* ruthenium monosilicide [Pm-3m, No. 221], substitutional rhodium on the silicon site: r²SCAN (remark: not checked against measurements) dissolution energy of Rh with elemental bulk Rh and Si as reference states 1.97 eV
* TaN [P-6m2], Y on Ta's site, rich limits set by the pure elements or spontaneous vacancies, ignoring other compounds: r²SCAN (remark: not checked against measurements) heat of solution of bulk yttrium at the Ta-rich limit 1.69 eV, heat of solution of bulk yttrium at the N-rich limit -0.97 eV
* interstitial Pb in OSG (SiCOH) (a quarter of bridging linkages CH2), +2 charge state, Fermi level at the middle of the gap, averaged over supercells using the most stable site in each: r2SCAN+rVV10 on r2SCAN geometries (remark: not checked against measurements; the glass is a bond-switching model) incorporation energy with respect to bulk Pb 3.24 eV, solution energy relative to a free Pb atom 0.14 eV
* amorphous phase of InGaZnO4, one Ar atom, lowest-energy site in one cell, centered 1.24 Å from the nearest atom of the pristine glass, shortest contact Ar–O 2.67 Å: r2SCAN+rVV10 (remark: not checked against measurements; a learned potential made the glass; bonds of the glass change) energy of solution from the gas phase (negative if energetically favourable) 1.28 eV, zero-point correction to the dissolution energy 0.04 eV
* amorphous Mo2C with one added In atom, atom relaxed after insertion at the largest voids, unweighted mean over sites: r²SCAN (remark: not checked against measurements; a learned potential made the glass) incorporation energy with respect to bulk In 2.15 eV
* hafnium mononitride [Fm-3m, No. 225], iridium in an interstitial position: PBEsol on r2SCAN geometries (remark: not checked against measurements; it pushes an atom of N off its site) heat of solution of Ir from bulk iridium 9.42 eV
* amorphous Ta2O5 with one added Sn atom, +3 charge state, Fermi level at the middle of the gap, averaged over supercells using the most stable site in each: HSE06 on r2SCAN geometries (remark: not checked against measurements; a learned potential made the glass; the glass settled further in some cells) solution energy relative to a free Sn atom -3.79 eV
* cobalt disilicide [Fm-3m, No. 225], substitutional zinc on the silicon site, chemical-potential range limited by precipitation of the pure elements or by vacancies forming spontaneously, without other compounds as competing phases: r²SCAN (remark: not checked against measurements) heat of solution of bulk zinc at the Co-rich limit 0.74 eV, heat of solution of bulk zinc at the Si-rich limit 1.35 eV
* gold [Fm-3m, No. 225], substitutional bismuth: r²SCAN (remark: not checked against measurements) heat of solution of Bi from bulk bismuth 0.73 eV
* amorphous LaAlO3 with one added Ga atom, +1 charge state, Fermi level at the middle of the gap, averaged over supercells using the most stable site in each: HSE06 on r2SCAN geometries (remark: not checked against measurements; a learned potential made the glass) solution energy relative to a free Ga atom -2.03 eV
* molybdenum disilicide [I4/mmm, No. 139], substitutional manganese on the molybdenum site: PBEsol on r2SCAN geometries (remark: not checked against measurements; may not be converged with the cell's size) dissolution energy of Mn with elemental bulk Mn and Mo as reference states 0.84 eV
* amorphous SiOₓ with x = 1.5 (modelled as Si44O66), one NH3 molecule, at one cell's lowest site, centred 2.2 Å from the nearest atom of the undisturbed glass, closest contact N to Si 1.96 Å: r2SCAN on r2SCAN+rVV10 geometries (remark: not checked against measurements; the glass is a bond-switching model) energy of solution from the gas phase (negative if energetically favourable) -0.49 eV